bcc Sb by DFT (LDA) (remark: doubtful: it includes the strain energy of another functional's geometry) => energy relative to the I41/amd structure 89.21 meV/atom
ordered Hf$_{0.25}$Zr$_{0.5}$Ti$_{0.25}$O$_2$ (space group I-42m, No. 121), -1.6% uniaxial strain along [001] by PET-MAD-S 1.6 (machine-learned potential) => volume 11 Å³ per atom